crystal; case; theory; remark; oxygen 1s core-level binding energy minus its mean value in the film without defects [eV]
amorphous InGaZnO4 of low density (5.53 g/cm³); "O atom (of a hydroxyl; neighbours Ga at 2.09 Å (which has 5 O), In at 2.32 Å (5 O), In at 2.49 Å (6 O); H at 0.982 Å; 0.98 Å from the defect) at interstitial H (charge -1; as a hydroxyl; nearest metals Ga at 2.6 Å, Ga at 2.7 Å, Zn at 2.8 Å, In at 2.9 Å and In at 3.0 Å)"; HSE06 ΔSCF on r²SCAN geometries; "a learned potential made the glass; metals trap two of the electrons, and in HSE06 such forms are almost never as stable as charge +1; includes a lasting rearrangement of the glass; without the cell's charged background, about 0.2 eV higher per unit of positive charge"; -0.05